Computed values

## amorphous 4:1:1 indium-gallium-zinc oxide, Ga atom (bonded to 5 O; 3.60 Å from the defect) at interstitial H (charge -1; as H on metal; nearest metals In at 1.8 Å, In at 2.1 Å, Zn at 2.2 Å, Zn at 2.8 Å and Ga at 3.0 Å)
DFT (r2SCAN) results
remark: not checked against measurements; a learned potential made the glass; the structure isn't a minimum in HSE06; usually not the lowest form at this charge; without the cell's charged background, about 0.2 eV higher per unit of positive charge; with the core hole its sign may differ
initial-state Ga 1s binding-energy shift (relative to its element's mean in the defect-free film): -0.06 eV
initial-state Ga 1s binding-energy shift (relative to the same atom without the defect): -0.03 eV

## a-InGaZnO4 obtained at a quenching rate of 270 K ps⁻¹, Ga atom (neighbours O at 1.86, 1.90 and 1.91 Å; H at 1.67 and 2.05 Å; nearest metal Zn at 3.17 Å; 1.67 Å from the defect) at an O vacancy holding two H (charge 0; as two H on metals; the missing O was bonded to 1 In, 1 Ga and 2 Zn; nearest metals Ga at 1.8 Å, Zn at 2.0 Å, In at 2.2 Å, Zn at 2.3 Å and In at 3.6 Å)
DFT (r2SCAN) results
remark: not checked against measurements; a learned potential made the glass; with the core hole its sign may differ
initial-state Ga 1s binding-energy shift (relative to its element's mean in the defect-free film): 0.64 eV
initial-state Ga 1s binding-energy shift (relative to the same atom without the defect): 0.47 eV

## amorphous 4:2:3 indium-gallium-zinc oxide, Ga atom (bonded to 5 O; 3.73 Å from the defect) at an O vacancy holding one H (charge +1; as H on metal; the missing O was bonded to 3 In; nearest metals In at 2.1 Å, In at 2.2 Å, In at 2.4 Å, In at 3.1 Å and In at 3.2 Å)
DFT (r2SCAN) results
remark: not checked against measurements; a learned potential made the glass; without the cell's charged background, about 0.2 eV higher per unit of positive charge; with the core hole its sign may differ
initial-state Ga 1s binding-energy shift (relative to its element's mean in the defect-free film): 0.04 eV
initial-state Ga 1s binding-energy shift (relative to the same atom without the defect): 0.10 eV

## amorphous 2:1:2 indium-gallium-zinc oxide, Ga atom (bonded to 4 O; 3.74 Å from the defect) at interstitial H (charge -1; as a hydroxyl; nearest metals Zn at 2.3 Å, Ga at 2.5 Å, Ga at 2.5 Å, Zn at 2.6 Å and Zn at 2.8 Å)
DFT (r2SCAN) results
remark: not checked against measurements; a learned potential made the glass; metals trap two of the electrons, and in HSE06 such forms are almost never as stable as charge +1; without the cell's charged background, about 0.2 eV higher per unit of positive charge; with the core hole its sign may differ
initial-state Ga 1s binding-energy shift (relative to its element's mean in the defect-free film): 0.15 eV
initial-state Ga 1s binding-energy shift (relative to the same atom without the defect): 0.23 eV